Simulation summary

Formula	Symmetry	Functional	Result
LiCsCl2	P4/nmm, no. 129	r²SCAN	electronic contribution to the dielectric constant 2.54; min. optical phonon freq. (Γ point) 33 cm^-1; top of the phonon spectrum at Γ with the LO–TO correction applied 409 cm^-1; average polar-mode frequency ⟨ω⟩ 98 cm^-1; ionic contribution to the static dielectric constant 4.9
Na2KB3O6	C2/c, no. 15	r²SCAN	electronic contribution to the dielectric constant 2.36; lowest optical phonon frequency 72 cm^-1; top of the phonon spectrum at Γ with the LO–TO correction applied 1565 cm^-1; 1/ε∞ − 1/ε_0 0.296